Simulation summary

| compound | symmetry | case | method | calculated band gap [eV] | experimental value |
|---|---|---|---|---|---|
| Zn<sub>2</sub>SnO<sub>4</sub> | Pbam | - | HSE06@PBE | 3.0 | - |
| Nowotny–Juza LiZnP | - | +2.25% uniaxial deformation along [110], cell otherwise fixed | WC | 1.1 | unstrained LiZnP (F-43m): band gap 2.04 eV (direct) |
| Cu<sub>6</sub>GaPb | Pmm2 | -3% uniaxial deformation along [100], cell otherwise fixed | DFT (PBEsol) | 0.0 | - |
| InAlBi<sub>2</sub> | P3m1 | at the lattice parameters of InAlSb<sub>2</sub> | HSE06 hybrid DFT | 0.0 | - |
| PbCrO<sub>3</sub> | Pm-3m | at the lattice parameters of PbVO<sub>3</sub> | r2SCAN meta-GGA | 0.0 | - |
| Ca<sub>3</sub>BPO<sub>3</sub> | P6<sub>3</sub>/mmc | - | DFT (PBE) | 2.4 | - |
| Mg<sub>2</sub>SSe | P3m1 | - | PBE0 | 4.6 | - |
| Ta2WMoS8 | Pmm2 | -3% biaxial strain in the (010) plane, other dimensions held | DFT-LDA | 0.0 | - |